At the ωB97M-V//r²SCAN+rVV10 level, the reaction Ru(chd)(CO)3 → Ru(chd)(CO)2* + CO (Ru(chd)(CO)3 = tricarbonyl(1,3-cyclohexadiene)ruthenium) at a full inhibitor layer of trimethoxy(propyl)silane (bound by Si(nPr)(OMe)3 + H* → SiC5H13O2* + CH4O; 2.8 per nm²) on non-crystalline SiO2 with 4.1 surface OH groups per square nanometer (1.45 nm² of surface per supercell) (remark: not checked against measurements; from a constrained structure, not a true saddle; one patch of a glass that a learned potential made; the slab has a lower form) shows a transition-state energy (relative to the separated reactants) of 3.12 eV, an activation barrier (from the adsorbed state) of 3.78 eV and a shift of the transition-state energy by the inhibitor (inhibited less uninhibited surface, each at its best site) of 2.53 eV.